DFT results

DFT (r2SCAN) predicts that beryllium replacing aluminum in alpha-AlF$_3$ (R-3c) has a nearest-neighbour Be–F distance, charge state 0 of 1.55 Å, a Be displacement from the ideal lattice site, charge state 0 of 0.34 Å, a nearest-neighbour Be–F distance, charge state -1 of 1.76 Å and a Be displacement from the ideal lattice site, charge state -1 of 0.01 Å.